Mn<sub>2</sub>Ti<sub>3</sub>O<sub>8</sub> [C2/m]; r²SCAN+U; percent change of axes for 1 percent of volume (a): 0.35; percent change of axes for 1 percent of volume (b): 0.25; percent change of axes for 1 percent of volume (c): 0.27
HgCdSe<sub>2</sub> [R3m]; r²SCAN+rVV10; percent change of axes for 1 percent of volume (a): 0.33; percent change of axes for 1 percent of volume (c): 0.34
Fe<sub>8</sub>N [I4/mmm]; r²SCAN; percent change of axes for 1 percent of volume (a): 0.37; percent change of axes for 1 percent of volume (c): 0.26
orthorhombic RuB<sub>2</sub>; r²SCAN; percent change of axes for 1 percent of volume (a): 0.43; percent change of axes for 1 percent of volume (b): 0.31; percent change of axes for 1 percent of volume (c): 0.26
CaMgAu [Pnma]; r²SCAN; percent change of axes for 1 percent of volume (a): 0.37; percent change of axes for 1 percent of volume (b): 0.28; percent change of axes for 1 percent of volume (c): 0.35
B<sub>4</sub>C [Cm]; r²SCAN; percent change of axes for 1 percent of volume (a): 0.35; percent change of axes for 1 percent of volume (b): 0.33; percent change of axes for 1 percent of volume (c): 0.36
6R-TaSe<sub>2</sub> [R3m]; r²SCAN+rVV10; percent change of axes for 1 percent of volume (a): 0.14; percent change of axes for 1 percent of volume (c): 0.72
SrAs2O6 [P-31m]; r²SCAN; percent change of axes for 1 percent of volume (a): 0.20; percent change of axes for 1 percent of volume (c): 0.59
LaPdP [P63/mmc]; r²SCAN; percent change of axes for 1 percent of volume (a): 0.25; percent change of axes for 1 percent of volume (c): 0.50
BaLu<sub>2</sub>O<sub>4</sub> [Pnma]; r²SCAN; percent change of axes for 1 percent of volume (a): 0.39; percent change of axes for 1 percent of volume (b): 0.28; percent change of axes for 1 percent of volume (c): 0.33
Al2BiS4 [P4/nnc]; r²SCAN; percent change of axes for 1 percent of volume (a): 0.42; percent change of axes for 1 percent of volume (c): 0.16
Ti<sub>3</sub>GeO<sub>8</sub> [C222]; r²SCAN; percent change of axes for 1 percent of volume (a): 0.23; percent change of axes for 1 percent of volume (b): 0.55; percent change of axes for 1 percent of volume (c): 0.23
Co3N [P6322]; r²SCAN; percent change of axes for 1 percent of volume (a): 0.36; percent change of axes for 1 percent of volume (c): 0.28
Mn<sub>2</sub>HfWO<sub>8</sub> [Cmmm]; r²SCAN+U; percent change of axes for 1 percent of volume (a): 0.23; percent change of axes for 1 percent of volume (b): 0.67; percent change of axes for 1 percent of volume (c): 0.10
Al<sub>7</sub>C<sub>3</sub>N<sub>3</sub> [P6<sub>3</sub>mc]; r²SCAN; percent change of axes for 1 percent of volume (a): 0.34; percent change of axes for 1 percent of volume (c): 0.33
CuMgPtO<sub>4</sub> [Imma]; r²SCAN; percent change of axes for 1 percent of volume (a): 0.48; percent change of axes for 1 percent of volume (b): 0.27; percent change of axes for 1 percent of volume (c): 0.25